Within r²SCAN, TaTiN<sub>2</sub> (Pmc2<sub>1</sub>) is found to have a formation energy of -1.2 eV/atom.
ZrSiTe (P4/nmm) was studied in r²SCAN+D3(BJ), where its average DOS within approximately ±0.4 eV of the Fermi level equals 0.210 states/eV per atom and its Γ-point frequency of the computational cell's topmost phonon branch equals 340.7 cm-1.
Within SevenNet-l3i5 (machine-learned potential), W<sub>2</sub>MoSi<sub>2</sub>C<sub>5</sub> (P3m1) is found to have a volume of 12 Å^3/atom.
PtNi<sub>2</sub>Al<sub>3</sub> (P4/mmm) was studied in BEEF-vdW (remark: without LO-TO splitting), where its highest optical phonon frequency at Γ equals 348 cm-1.
TiTa<sub>5</sub> (P2/m) was studied in HSE12+SOC, where its calculated band gap equals 0.0 eV.
Within r²SCAN, CoCuAl2 (Fm-3m) (on the lattice of IrCuAl2) (remark: doubtful) is found to have a total magnetic moment per atom of 0.2 μB/atom.
Within WC, Rb<sub>2</sub>HgSe (Fm-3m) is found to have a volume of 34 Å^3/atom.
In<sub>2</sub>Al<sub>2</sub>PSb<sub>3</sub> (P-4m2) was studied in r²SCAN, where its K<sub>0</sub> equals 55 GPa.